Simulation summary

With r2SCAN+rVV10, we obtain for (Zn, Ge) co-doped layered hexagonal GaN with 25% Zn and 25% Ge on the cation sites, layers held flat (zero stress, one Ga₂₄Zn₁₂Ge₁₂N₄₈ special quasirandom structure (SQS)) an effective coordination number of gallium of 3.5, an average first-shell bond length of Ga of 1.938 angstrom, an effective coordination number of zinc of 3.5, an average first-shell bond length of Zn of 2.003 angstrom, an effective coordination number of germanium of 3.7 and an average first-shell bond length of Ge of 1.890 angstrom.
Calculations on orthorhombic antipolar Hf₀.₅Zr₀.₅O₂ (space group No. 61, Pbca) containing gallium on 12.5% of its cation sites and charge-balancing oxygen vacancies on 3.12% of its O sites (epitaxially strained to the (111) plane of the polar phase at +2% biaxial strain, in its own lowest-energy orientation, single Hf₁₄Zr₁₄Ga₄O₆₂ SQS) with r2SCAN+rVV10 yield an effective coordination number of gallium of 5.3, an average first-shell bond length of Ga of 2.015 angstrom, an effective coordination number of hafnium of 6.4, an average first-shell bond length of Hf of 2.129 angstrom, an effective coordination number of zirconium of 6.6 and an average first-shell bond length of Zr of 2.154 angstrom.
Calculations on zinc blende GaN with Zn on 12.5% of the cation sites and Ge on 12.5% of the cation sites (stress-free, one quasi-random Ga36Zn6Ge6N48 cell) with r2SCAN+rVV10 yield an effective coordination number of gallium of 4.0, an average first-shell bond length of Ga of 1.941 angstrom, an effective coordination number of germanium of 3.9, an average first-shell bond length of Ge of 1.875 angstrom, an effective coordination number of zinc of 4.0 and an average first-shell bond length of Zn of 2.013 angstrom.
With r2SCAN+rVV10, we obtain for orthorhombic antipolar ZrO₂ (space group No. 61, Pbca) containing gallium on 6.25% of its cation sites and charge-balancing oxygen vacancies on 1.56% of its O sites (epitaxially strained to the (001) plane of the polar phase at -1% biaxial strain, in its own lowest-energy orientation, single Zr₃₀Ga₂O₆₃ SQS) an effective coordination number of gallium of 5.0, an average first-shell bond length of Ga of 1.974 angstrom, an effective coordination number of zirconium of 6.7, an average first-shell bond length of Zr of 2.140 angstrom, an effective coordination number of oxygen of 3.4 and an average first-shell bond length of O of 2.128 angstrom.